Simulation summary

r²SCAN predicts that Sc4PSe2S(111) surface [P2/m] (outermost layer Sc4PSe2S, subsurface Sc4PSe2S) has a Δz of surface Se (positive away from the slab center) of 0.16 Å, a Δz of surface P (positive away from the slab center) of 0.14 Å and a Δz of surface S (positive away from the slab center) of 0.08 Å.